Within r²SCAN+rVV10, K2SrMgCl6 in P21/c is found to have a mean atomic volume of 27.2 A^3/atom.
C15H19BBr2Fe in P-1 was studied in r²SCAN+rVV10, where its mean atomic volume equals 9.7 A^3/atom.